Calculated properties

Task: estimate the DFT (r2SCAN) result for Th11Ru12C18 (I-43m).
Answer: V_zz(Ru) -4.84 ×10²¹ V/m², asymmetry parameter η of the Ru EFG tensor 0.39, modulus of the ruthenium nuclear quadrupole coupling e²Qq/h 53.8 MHz and highest Ru NQR frequency 15.7 MHz

Q: What does r²SCAN+rVV10 give for Cs2Ag2HgCl6 (R-3m)?
A: The V_zz(Cs) is 1.19 ×10²¹ V/m², the asymmetry parameter η of the Cs EFG tensor is 0.00, the modulus of the cesium nuclear quadrupole coupling e²Qq/h is 0.098 MHz, the highest Cs NQR frequency is 0.021 MHz, the V_zz(Ag) is 19.7 ×10²¹ V/m² and the asymmetry parameter η of the Ag EFG tensor is 0.00.

Task: estimate the DFT (r2SCAN) result for CeNiGe (P63/mmc).
Answer: V_zz(Ni) 6.59 ×10²¹ V/m², asymmetry parameter η of the Ni EFG tensor 0.01, modulus of the nickel nuclear quadrupole coupling e²Qq/h 25.8 MHz, highest Ni NQR frequency 12.9 MHz, V_zz(Ge) 2.12 ×10²¹ V/m² and asymmetry parameter η of the Ge EFG tensor 0.08

Task: estimate the r²SCAN+rVV10 result for lead chloroiodide (Pnma).
Answer: V_zz(Cl) -2.99 ×10²¹ V/m², asymmetry parameter η of the Cl EFG tensor 0.75, modulus of the chlorine nuclear quadrupole coupling e²Qq/h 5.91 MHz and highest Cl NQR frequency 3.22 MHz

Q: What does DFT (r2SCAN) give for FrK2Yb(PO4)2 (P-3m1)?
A: The V_zz(Fr) is -0.52 ×10²¹ V/m², the asymmetry parameter η of the Fr EFG tensor is 0.00, the V_zz(K) is 0.139 ×10²¹ V/m², the asymmetry parameter η of the K EFG tensor is 0.00, the modulus of the potassium nuclear quadrupole coupling e²Qq/h is 0.203 MHz and the highest K NQR frequency is 0.101 MHz.

Q: What does r²SCAN+U give for Rb2Co3AcF12 (R-3)?
A: The V_zz(Rb) is -0.05 ×10²¹ V/m², the asymmetry parameter η of the Rb EFG tensor is 0.00, the modulus of the rubidium nuclear quadrupole coupling e²Qq/h is 0.149 MHz, the highest Rb NQR frequency is 0.075 MHz, the V_zz(Co) is 9.76 ×10²¹ V/m² and the asymmetry parameter η of the Co EFG tensor is 0.57.

Task: estimate the DFT (r2SCAN) result for GeSi2P4 (P-42m).
Answer: V_zz(Ge) -0.92 ×10²¹ V/m², asymmetry parameter η of the Ge EFG tensor 0.00, modulus of the germanium nuclear quadrupole coupling e²Qq/h 4.34 MHz, highest Ge NQR frequency 0.724 MHz, V_zz(Si) 0.27 ×10²¹ V/m² and asymmetry parameter η of the Si EFG tensor 0.58

Q: What does DFT (r2SCAN) give for Sr8Ag2Ge (Cm)?
A: The V_zz(Ag) is -6.73 ×10²¹ V/m², the asymmetry parameter η of the Ag EFG tensor is 0.92, the V_zz(Ge) is 2.93 ×10²¹ V/m², the asymmetry parameter η of the Ge EFG tensor is 0.41, the modulus of the germanium nuclear quadrupole coupling e²Qq/h is 13.9 MHz and the highest Ge NQR frequency is 2.29 MHz.

Q: What does r²SCAN+U give for NiGa2CrO6 (C2/c)?
A: The V_zz(Ni) is -0.46 ×10²¹ V/m², the asymmetry parameter η of the Ni EFG tensor is 0.55, the modulus of the nickel nuclear quadrupole coupling e²Qq/h is 1.81 MHz, the highest Ni NQR frequency is 0.947 MHz, the V_zz(Ga) is -3.81 ×10²¹ V/m² and the asymmetry parameter η of the Ga EFG tensor is 0.53.

Q: What does DFT (r2SCAN) give for Ba2Rh3AgSn4 (P-4m2)?
A: The V_zz(Ba) is 2.61 ×10²¹ V/m², the asymmetry parameter η of the Ba EFG tensor is 0.20, the modulus of the barium nuclear quadrupole coupling e²Qq/h is 14.9 MHz, the highest Ba NQR frequency is 7.50 MHz, the V_zz(Ag) is 6.41 ×10²¹ V/m² and the asymmetry parameter η of the Ag EFG tensor is 0.00.

Task: estimate the DFT (r2SCAN) result for Ni6ZnB3 (Cmc21).
Answer: V_zz(Zn) 6.39 ×10²¹ V/m², asymmetry parameter η of the Zn EFG tensor 0.38, modulus of the zinc nuclear quadrupole coupling e²Qq/h 18.8 MHz and highest Zn NQR frequency 5.50 MHz

Q: What does r²SCAN+U give for Ti3V2O9 (C2/c)?
A: The V_zz(V) is -7.13 ×10²¹ V/m², the asymmetry parameter η of the V EFG tensor is 0.43, the modulus of the vanadium nuclear quadrupole coupling e²Qq/h is 8.97 MHz and the highest V NQR frequency is 1.89 MHz.